Crystal; Space group; Case; Functional; Remark; ΔEf [eV]
Nb2Hf2CN3; P4/mmm; neutral vacant N site (next to 4 Hf and 2 Nb), 32-atom cell, from the pure elements; PET-OMAD-S (machine-learned potential); -; 2.91
Hf5Zn3; P4/mmm; neutral Zn vacancy (8-fold site), 32-atom cell, Hf-rich; r²SCAN+SOC; doubtful: it includes the strain energy of another functional's geometry; 1.16
AlNi6Te2; Cm; neutral vacant Te site (8-fold site), 36-atom cell, from the pure elements; DFT (LDA); doubtful: it includes the strain energy of another functional's geometry; 2.70
VNi2Ga; P63/mmc; neutral Ni vacancy, 32-atom cell, from the pure elements; DFT-PBEsol; -; 1.62
NbZr3HfN5; I4mm; neutral vacant Hf site, 50-atom cell, from the pure elements; DFT (r2SCAN); doubtful: the cells may differ in a second way, such as a distortion that only some of them made, so their differences needn't come from the stated change; 1.93
Mg2Zn3S4Se; Cm; neutral S vacancy (site 4 of 4), 30-atom cell, from the pure elements; SCAN+rVV10; doubtful: it includes the strain energy of another functional's geometry; 4.62
AlGa6N3P4; R3m; neutral vacant N site (site 2 of 3), 56-atom cell, from the pure elements; hybrid DFT (HSE06); doubtful: it includes the strain energy of another functional's geometry; 2.48
NiHf4Si; P4/mcc; neutral vacant Hf site, 24-atom cell, from the pure elements; DFT (r2SCAN); -; 3.39